[DFT-PBE] cerussite (PbCO3) in Pnma, (001) surface, 17.1 Å film: average distance from each atom to its closest neighbor = 1.553 angstrom, slab thickness d between the centres of the outermost atoms = 15.87 angstrom, smallest interatomic separation = 1.270 angstrom
[r2SCAN+D3(BJ)] rhombohedral WS2, 2D sheet, 1-layer: average distance from each atom to its closest neighbor = 2.407 angstrom, distance between the outermost atomic planes = 3.124 angstrom, a-axis lattice constant = 3.172 angstrom
[DFT-PBEsol] NbMo2, (10-10) film, about 12 Å thick ({211} on the underlying cubic axes), with Re for the outermost Mo: average distance from each atom to its closest neighbor = 2.590 angstrom, distance between the outermost atomic planes = 9.870 angstrom, first-neighbor distance from a substitutional site to the film's host atoms = 2.473 angstrom
[DFT-PBEsol] LaMnSi2 in Cmcm, (001) slab, slab thickness = 6.0 Å: average distance from each atom to its closest neighbor = 2.525 angstrom, slab thickness d between the centres of the outermost atoms = 4.212 angstrom, smallest interatomic separation = 2.305 angstrom
[DFT-PBEsol] WMoN in I-4m2, (100) surface, 6.3 Å film: average distance from each atom to its closest neighbor = 2.068 angstrom, slab thickness d between the centres of the outermost atoms = 4.580 angstrom, smallest interatomic separation = 2.003 angstrom
[DFT-PBEsol] Fe2P-type Pt2Ge, (10-10) slab, slab thickness = 17.6 Å: average distance from each atom to its closest neighbor = 2.481 angstrom, slab thickness d between the centres of the outermost atoms = 15.84 angstrom, smallest interatomic separation = 2.366 angstrom
[DFT-PBE] TiVO4 in Cmmm, (100) slab, slab thickness = 13.0 Å: average distance from each atom to its closest neighbor = 1.845 angstrom, slab thickness d between the centres of the outermost atoms = 12.79 angstrom, smallest interatomic separation = 1.748 angstrom
[DFT-PBEsol] Al2GaP2As in P3m1, (11-20) surface, 3.9 Å film: average distance from each atom to its closest neighbor = 2.315 angstrom, slab thickness d between the centres of the outermost atoms = 2.584 angstrom, smallest interatomic separation = 2.293 angstrom
[DFT-PBEsol] Ni2GeSi in Pmc21, (010) slab, slab thickness = 5.6 Å: average distance from each atom to its closest neighbor = 2.258 angstrom, slab thickness d between the centres of the outermost atoms = 4.075 angstrom, smallest interatomic separation = 2.221 angstrom
[DFT-PBEsol] Mg2AsCl in R3m, (11-20) surface, 8.7 Å film: average distance from each atom to its closest neighbor = 2.474 angstrom, slab thickness d between the centres of the outermost atoms = 7.515 angstrom, smallest interatomic separation = 2.377 angstrom
[DFT-PBE] AgCuIn4 in I422, (100) slab, slab thickness = 10.3 Å: average distance from each atom to its closest neighbor = 2.774 angstrom, slab thickness d between the centres of the outermost atoms = 8.812 angstrom, smallest interatomic separation = 2.731 angstrom
[DFT-PBE] Pd, (001) slab, slab thickness = 13.8 Å: average distance from each atom to its closest neighbor = 2.775 angstrom, slab thickness d between the centres of the outermost atoms = 11.76 angstrom, smallest interatomic separation = 2.767 angstrom
[DFT (LDA)] ScZnAlO4 in R3m, (11-20) slab, slab thickness = 4.8 Å: average distance from each atom to its closest neighbor = 1.854 angstrom, slab thickness d between the centres of the outermost atoms = 3.352 angstrom, smallest interatomic separation = 1.765 angstrom
[DFT-PBE] L21 Co2CrSi, (110) slab, slab thickness = 6.0 Å: average distance from each atom to its closest neighbor = 2.373 angstrom, slab thickness d between the centres of the outermost atoms = 4.214 angstrom, smallest interatomic separation = 2.300 angstrom
[DFT-PBEsol] ScAg, (110) slab, approx. thickness 7 Å, Lu instead of the outermost Sc: average distance from each atom to its closest neighbor = 2.879 angstrom, distance between the outermost atomic planes = 5.121 angstrom, first-neighbor distance from a substitutional site to the film's host atoms = 2.943 angstrom
[DFT (LDA)] alpha-cristobalite SiO2, (001) slab, slab thickness = 6.9 Å: average distance from each atom to its closest neighbor = 1.584 angstrom, slab thickness d between the centres of the outermost atoms = 5.656 angstrom, smallest interatomic separation = 1.522 angstrom